Y7Ir2Se2 [Imm2]
functional: r2SCAN meta-GGA
volume: 25.1 Å³/atom

CrPTeS3 [C2/m]
functional: r2SCAN+rVV10
magnetic moment: 0.00 μB/atom